{"formula": "solid TiZr(C5H11NO2)3(C3H7O)2 (C5H11NO2 has SMILES CN(CC[O-])CC[O-], C3H7O has SMILES CCC[O-])", "case": "molecular crystal in C2/c with Z = 4 in the primitive cell, ordered approximant of a disordered structure", "xc": "rev-vdW-DF2", "shortest intermolecular H···H distance [Å]": 1.96, "smallest intermolecular C–H separation [Å]": 2.69, "smallest intermolecular Ti–C separation [Å]": 3.97}